{"formula": "rock-salt zirconium(III) nitride", "case": "Pb substituting for Zr, substituted fraction x = 1/16", "xc": "r2SCAN", "remark": "doubtful: the k-mesh, or the interpolation on it, may be too coarse", "D(E) averaged from about 0.4 eV below to about 0.4 eV above EF [states/eV per atom]": 0.298}
{"formula": "NbMoCo4", "sg": "F-43m", "xc": "r2SCAN", "D(E) averaged from about 0.4 eV below to about 0.4 eV above EF [states/eV per atom]": 1.012, "spin polarisation of the electronic states near the Fermi level [%]": -17.14, "maximum local spin moment [Bohr magnetons]": 1.793}
{"formula": "SnGeSe4", "sg": "P2/m", "xc": "LDA", "D(E) averaged from about 0.4 eV below to about 0.4 eV above EF [states/eV per atom]": 0.275}
{"formula": "IrCoCuAl₃", "sg": "P4mm", "case": "Ga substituting for Al (next to 4 Cu and 4 Ir), substituted fraction x = 1/12", "xc": "r2SCAN", "D(E) averaged from about 0.4 eV below to about 0.4 eV above EF [states/eV per atom]": 0.226, "spin polarisation of the electronic states near the Fermi level [%]": 3.82, "net spin magnetization integrated over the cell [Bohr magnetons]": 2.14, "maximum local spin moment [Bohr magnetons]": 0.754}
{"formula": "MoSn3S8", "sg": "R-3m", "xc": "LDA", "D(E) averaged from about 0.4 eV below to about 0.4 eV above EF [states/eV per atom]": 0.451}
{"formula": "TaNbRu6", "sg": "P4/mmm", "case": "neutral Ru vacancy (next to 4 Nb and 8 Ru), 32-atom cell", "xc": "PBEsol", "D(E) averaged from about 0.4 eV below to about 0.4 eV above EF [states/eV per atom]": 1.077}
{"formula": "Be₂Cu", "sg": "Fd3̄m", "xc": "r2SCAN", "D(E) averaged from about 0.4 eV below to about 0.4 eV above EF [states/eV per atom]": 0.177}
{"formula": "Ag₂PbGeS₄", "sg": "Aem2", "xc": "PBEsol", "D(E) averaged from about 0.4 eV below to about 0.4 eV above EF [states/eV per atom]": 0.119}
{"formula": "BaSrCa₂Nb₄O₁₂", "sg": "I4mm", "xc": "LDA", "D(E) averaged from about 0.4 eV below to about 0.4 eV above EF [states/eV per atom]": 0.252}
{"formula": "HfTaC₂", "sg": "P4/mmm", "case": "O substituting for C (next to 2 Hf and 4 Ta), substituted fraction x = 1/16", "xc": "LDA", "D(E) averaged from about 0.4 eV below to about 0.4 eV above EF [states/eV per atom]": 0.257}
{"formula": "β-cobalt monoaluminide", "case": "Ni substituting for Co, with 25% nickel", "xc": "r2SCAN", "D(E) averaged from about 0.4 eV below to about 0.4 eV above EF [states/eV per atom]": 0.360, "spin polarisation of the electronic states near the Fermi level [%]": 36.83, "net spin magnetization integrated over the cell [Bohr magnetons]": 1.688, "maximum local spin moment [Bohr magnetons]": 0.638}
{"formula": "TiMoSe2Te2", "sg": "P3m1", "case": "neutral Se-on-Te antisite (next to 3 Mo), 24-atom cell", "xc": "PBE+rVV10L", "D(E) averaged from about 0.4 eV below to about 0.4 eV above EF [states/eV per atom]": 0.416}
{"formula": "Li₅Al₄", "sg": "C2/m", "case": "Pb substituting for Al (next to 3 Al and 11 Li), substituted fraction x = 1/32", "xc": "r²SCAN+rVV10", "D(E) averaged from about 0.4 eV below to about 0.4 eV above EF [states/eV per atom]": 0.143}
{"formula": "GaAlSb₂", "sg": "C2/m", "case": "neutral Ga-on-Sb antisite defect, cell size N_atoms = 32", "xc": "PBE", "D(E) averaged from about 0.4 eV below to about 0.4 eV above EF [states/eV per atom]": 0.417}
{"formula": "Mg₅In", "sg": "P6̄2m", "xc": "LAK", "remark": "doubtful", "D(E) averaged from about 0.4 eV below to about 0.4 eV above EF [states/eV per atom]": 0.356}
{"formula": "orthorhombic palladium diselenide", "sg": "Pbca", "xc": "optB88-vdW", "D(E) averaged from about 0.4 eV below to about 0.4 eV above EF [states/eV per atom]": 0.585}